DFT results

1. Y₅Se₆ in No. 12: r2SCAN+rVV10 interband imaginary permittivity ε″ at 3 eV 1.5, interband imaginary permittivity ε″ at 5 eV 7.4
2. Zn₂Mg₁₀Sr in No. 69: r2SCAN meta-GGA interband imaginary permittivity ε″ at 3 eV 5.1, interband imaginary permittivity ε″ at 5 eV 1.2